Q: What does RPBE//rev-vdW-DF2 give for CH₃CH(CH₃)OH(a) → CH₃C(CH₃)OH(a) + H(a) on Ru(0001) precovered with 1.3 1,5-COD/nm² (1.59 nm² cell, cod: 1,5-cyclooctadiene) (remark: any barrier to entering the layer is left out)?
A: The energy of the transition state relative to the gas-phase reactant is 1.33 eV.

Task: estimate the RPBE//rev-vdW-DF2 result for the reaction Rh(acac)(cod)* → Rh(cod)* + acac* on Rh(111) precovered with 5.1 O per nm² (1.57 nm² cell, acac: acetylacetonate, cod: 1,5-cyclooctadiene) (remark: DFT didn't follow the whole path).
Answer: energy of the transition state relative to the gas-phase reactant 1.69 eV

Task: estimate the rev-vdW-DF2 result for the reaction NiCp2* → Ni(Cp)* + (Cp)* on Ni/Si-terminated NiSi(111) precovered with 3.9 I per nm² (1.54 nm² surface supercell) (remark: this method missed its lab check on clean surfaces' barriers; the layer rearranges into a higher form than its reference, and a lower one may exist; any barrier to entering the layer is left out; DFT didn't follow the whole path).
Answer: energy of the transition state relative to the gas-phase reactant -0.25 eV

Task: estimate the rev-vdW-DF2 result for the reaction Al(CH3CH(CH2)CH3)3* → Al(CH3CH(CH2)CH3)2* + CH3CH(CH2)CH3* on Al-terminated RuAl(100) precovered with 6.2 CO per nm² (1.61 nm² cell) (remark: this method missed its lab check on clean surfaces' barriers; the barrier may be far too high, as the path may not begin at the reactant's lowest pose; the layer rearranges into a higher form than its reference, and a lower one may exist; any barrier to entering the layer is left out; only an estimate, as no saddle converged).
Answer: energy of the transition state relative to the gas-phase reactant -0.46 eV